HSE12s gives Li_Si in 3C-CSi in F4̄3m, #216 (on 1 of 27 sublattice sites) a calculated maximum gap around the Fermi energy of 0.234 eV, a calculated energy gap between occupied and unoccupied states of 0.069 eV, a net magnetic moment of the simulation cell (spin only) of 3 μB and a highest spin moment of any atom of 0.380 μB. Experiment gives undoped CSi (3C, F-43m) a band gap of 2.39 eV (298 K).
rev-vdW-DF2 gives PdPt₅Te₁₂ in C2/m, #12 an electronic density of states near the Fermi level (within about 0.4 eV) of 0.398 states/eV per atom.
DFT-r2SCAN gives Ga_Al (next to 4 P) in ordered AlP₀.₇₅As₀.₂₅ in P4̄m2, #115 (on 1 of 16 sublattice sites) a substitution energy E_sub of 0.47 eV.
PET-OMat-S (machine-learned potential) predicts that RuCo4Ag3 in P1 has a cell volume per atom of 13.9 Å³/atom.
MACE-MPA-0 (machine-learned potential) predicts that S_Ge in As₂GeTe₄ in R3̄m, #166 (on 1 of 4 sublattice sites) (remark: doubtful: it includes the strain energy of another functional's geometry) has a substitution energy E_sub of 1.30 eV.
DFT-r2SCAN gives Ti substituting for Ta (6-fold site) in Ta3ZnC2 in P63/mmc (1 in 24) a substitution energy E_sub of -0.90 eV.
HISS+SOC gives AgCuO₂(001) surface in P2₁/c, #14 (4.8 Å thick layer) (remark: doubtful: it includes the strain energy of another functional's geometry) a surface energy σ of 1.19 J m⁻².
DFT-r2SCAN predicts that Mn₅NbNi₂Ta₄ in C2/m, #12 has an electronic density of states near the Fermi level (within about 0.4 eV) of 0.968 states/eV per atom and an energy of mixing ΔE_mix (reference states: Ta₂Nb₃Ni and Ta₂Mn₃Ni, both in space group R3̄m) of 30.12 meV atom⁻¹.
PET-MAD-S 1.6 (machine-learned potential) predicts that ordered Ba₀.₅Sr₁.₅MgS₂Br₂ in Amm2, #38 has a cell volume per atom of 27.6 Å³/atom.
DFT-PBEsol predicts that neutral Te_W (site 2 of 2) in CrSe₄Te₂W₂ in P3m1, #156 (36-atom supercell) (remark: doubtful: the moment doesn't fit the electron count, so bands are partly filled on this k-mesh) has a calculated energy gap between occupied and unoccupied states of 0.000 eV.
PET-OMAD-S (machine-learned potential) gives neutral V_C (site 3 of 3) in C₃Ge₇Si₂ in Cm, #8 (pure-element reservoirs, 36-atom supercell) a defect formation enthalpy ΔH_f of -0.75 eV.
DFT-r2SCAN predicts that AlCoCuTa(110) surface in P4mm, #99 (9.9 Å thick layer) has a mean nearest-neighbour distance of 2.453 Å, a distance between the top and bottom atomic planes of the slab of 8.296 Å and a minimum nearest-neighbour distance of 2.349 Å.
DFT-HSE06 gives neutral Zrᵢ in AsPd₅Zr in P4/mmm, #123 (pure-element reservoirs, 28-atom supercell) (remark: doubtful: it includes the strain energy of another functional's geometry) a defect formation enthalpy ΔH_f of 1.54 eV.
DFT-r2SCAN gives AgScSe₂ in P4̄2₁m, #113 a calculated band-gap energy of 0.80 eV.
PET-OMat-S (machine-learned potential) gives neutral Pdᵢ in As₂GaPd₇ in I4/mmm, #139 (pure-element reservoirs, 30-atom supercell) a defect formation enthalpy ΔH_f of 0.30 eV.
DFT-r2SCAN predicts that Ge_In (next to 4 As) in ordered InP₀.₅As₀.₅ in Pmn2₁, #31 (on 1 of 16 sublattice sites) (remark: doubtful: the moment doesn't fit the electron count, so bands are partly filled on this k-mesh) has a calculated energy gap between occupied and unoccupied states of 0.000 eV.